crystal & symmetry & system & functional & remark & result \\
\hline
monoclinic HfO$_{2}$ & P2$_{1}$/c, no. 14 & Fe on the Hf site (Fe$_{Hf}$), defect charge -2, spin moment 4 μ$_{B}$, concentration 1·10²⁰ cm⁻³, RTA solution at T = 300 K, neglecting scattering by free electrons and holes & r²SCAN + T-matrix and Boltzmann transport & this method missed its lab check on dopants that give free carriers; the defect's scattering is probably a little low; leaves out scattering by the defect's spin or reorientation; the host's anharmonic force constants fit less well than usual & phonon frequency at 50% cumulative lattice thermal conductivity 2.2 THz; cutoff phonon mean free path for 50% accumulation of κ$_{lat}$ 38 nm \\
alpha-Al2O3 & R-3c & Ca on Al's site next to Zn on Al's site, charge -1, spin 1/2, about C1 symmetry, nucleus: Al with 6 O at 1.85 to 1.98 Å, 1.85 Å from the atom with the most spin & HSE06 & - & quadrupole coupling constant C$_{Q}$(²⁷Al) -2.21 MHz; EFG asymmetry (V$_{xx}$ − V$_{yy}$)/V$_{zz}$ 0.89; Voronoi spin population of the atom -0.005 electrons; net s-electron spin within the atom's projector augmented-wave sphere -0.002 electrons; l = 1 component of the spin population in the atom's PAW sphere -0.003 electrons; d-orbital spin population in the atom's PAW sphere -0.001 electrons \\
bare Pt(111) & - & ordered monolayer of the phosphonic acid C6H6F9O3P (R-PO(OH)2 → RPO3H* + ½ H2, R = 1H,1H,2H,2H-perfluorohexyl), 3.75 molecules per nm², 1 per cell & BEEF-vdW on rev-vdW-DF2 geometries & this kind of calculation missed its lab check; such changes were mostly too negative & change in work function after coating (Δφ) 0.21 eV \\
CaF2 & Fm-3m & interstitial Ag & r2SCAN & the guest may have taken a host atom's site & shortest Ag–F bond length, q = -1 2.63 Å \\
β-Si$_{3}$N$_{4}$(10-10) with NH$_{2}$ and NH coverages of 4.5 and 4.5 nm⁻² & - & band of the symmetric N-H stretch of hydrogen-bonded NH2 bonded to Si (one mode per cell) at the reacting site after the step N-H* + SiMe3(NMe2) → N-SiMe3* + HNMe2, simulation cell of 1.3 nm² & HSE06-D3(BJ) & such values missed their lab check in r2SCAN+rVV10; the product may have lower forms & harmonic vibrational wavenumber ν̃ 3480 cm⁻¹ \\
interstitial water molecule (undissociated or as an OH pair) in a-Ga$_{2}$O$_{3}$ & - & mean of void-adjacent sites & HSE06 (relaxed in HSE06) & a learned potential made the glass; not checked against measurements, and a related check on crystals missed & E(2 OH) − E(intact molecule) -0.42 eV \\
amorphous Ga-Zn-O with Ga:Zn = 1:5 & - & Zn atom (bonded to 4 O at 1.94 to 2.03 Å) (the higher in coupling of 2 such), pristine structure from quench run 7 & HSE06 on r²SCAN geometries & such values missed their lab check; a learned potential made the glass & ⁶⁷Zn quadrupole coupling constant (C_Q) 22.8 MHz \\
aqueous Si(SiH$_{3}$)$_{3}$-SiH$_{3}$ + H2O reaction assisted by NH$_{3}$ (Si–Si cleavage in a cluster model of silicon) & - & explicit solvation by 3 further H2O, 1 mol dm⁻³ etchant, by an associative mechanism & LC-ωPBE-D3(BJ)/SMD//B3LYP-D4 & this method missed its lab check; in ωB97M-V/SMD it lies below a neighboring minimum, so is no barrier from that side & free energy of the H-transfer transition state TS3 relative to the isolated reactants at 25 °C 104.6 kJ mol⁻¹ \\
reaction SiH3CH3* → CH3* + SiH3* on Si-terminated PtSi(011) (axes b < a < c) precovered with 3.8 CH2CHCH2 per nm² & - & A = 1.58 nm² & RPBE//rev-vdW-DF2 & the barrier may be too high, as the path starts above the reactants' lowest state; the reactant is unbound in this method, so this means little & transition-state energy relative to the adsorbed reactant 2.45 eV \\
zirconium carbide (ZrC) & Fm-3m, no. 225 & Os on the C site (Os$_{C}$) & optB86b-vdW on r²SCAN geometries & not checked against measurements & heat of solution of osmium (references: bulk Os, diamond-phase carbon) 7.22 eV \\
product complex of the gas-phase silylation Pt(CH3)2(cod) + Si2Cl6 → Pt(SiCl3)(CH3)(cod) + SiCl3CH3 & - & singlet; cod: 1,5-cyclooctadiene & r²SCAN-D4//ωB97X-D3(BJ) & not checked against measurements & H − H(separated reactants) at 298 K -167.6 kJ mol⁻¹ \\
Mo(110)/wz-Al$_{0.67}$Sc$_{0.33}$N(0001)/Mo(110) heterostructure under short-circuit conditions & - & 8 cation planes thick, ordered alloy with zigzag chains of the rarer cation, bcc Mo strained to fit the film, abrupt single-domain model, with W in place of the metal of the electrode's first plane at its top interface, at the bottom electrode & LDA on r²SCAN+rVV10 geometries & the same calculation in r2SCAN+rVV10 missed its lab check; includes any change in the interface's bonding & change in electron barrier height on polarisation reversal (pointing away from the electrode minus towards it) -0.30 eV \\